Simulation summary

| crystal | case | method | remark | C_Q(¹⁷O) [MHz] |
|---|---|---|---|---|
| InGaZnO<sub>4</sub> (amorphous, quench rate = 3 K/ps) | O atom (bonded to 2 In, 1 Ga and 1 Zn; 2.53 Å from the defect) at an O vacancy holding one H (charge -1; as H on metal; the missing O was bonded to 1 In and 2 Ga; nearest metals Ga at 1.6 Å, In at 1.6 Å, Ga at 2.2 Å, In at 3.1 Å and Ga at 3.6 Å) | HSE06 on r2SCAN geometries | such values missed their lab check; a learned potential made the glass; metals trap two of the electrons, and in HSE06 such forms are almost never as stable as charge +1 | 3.00 |